Calculated properties

| crystal | system | functional | remark | result |
|---|---|---|---|---|
| H-covered Si(111) | reaction SiHSiH3(g) + H* → SiH2(SiH3)* (insertion in a surface bond) at a surface Si atom, 1.15 nm² cell | ωB97M-V//r2SCAN+rVV10 | not checked against measurements; a structure isn't fully relaxed | reaction energy relative to the separated reactants -2.80 eV |
| a-InGaZnO4 (low density, 4.75 g/cc) | In atom (neighbours O at 2.12, 2.12 and 2.13 Å; nearest metal In at 3.25 Å; 2.36 Å from the defect) with the most spin in its sphere at an O vacancy (charge +1; the missing O was bonded to 3 In and 1 Ga; nearest metals In at 2.3 Å, Ga at 2.3 Å, In at 2.4 Å, In at 2.5 Å and In at 3.6 Å) | LAK on r2SCAN geometries | a learned potential made the glass; this form is never the stable one in HSE06 | s-projected atomic spin population (PAW sphere) 0.081 electrons; p-electron spin moment of the atom within its PAW sphere 0.072 electrons; nd↑ − nd↓ in the atom's PAW sphere 0.006 electrons |
| a-SiO2 with a surface OH coverage of 4.1 per nm² | reaction O-H* + SiH3Cl → O-SiH3* + HCl, 1.45 nm² cell | ωB97M-V//r2SCAN+rVV10 | r2SCAN+rVV10 missed its lab check on barriers; one patch of a glass that a learned potential made; the reference surface relaxed to a lower form; the slab has a lower form | ΔETS (vs. separated reactants) 0.44 eV |
| non-crystalline Si3N4 with 4.3 surface NH2 and 4.3 surface NH per square nanometer | HfCl4 adsorbed on a full inhibitor layer of benzotriazole (bound by benzotriazole + NH2* → C6H4N3* + NH3; 3.4 per nm²), less one molecule per cell,, 1.16 nm² cell | ωB97M-V//r2SCAN+rVV10 | not checked against measurements; one patch of a glass that a learned potential made; the slab has a lower form | molecular ΔE_ads (negative for binding) -1.58 eV |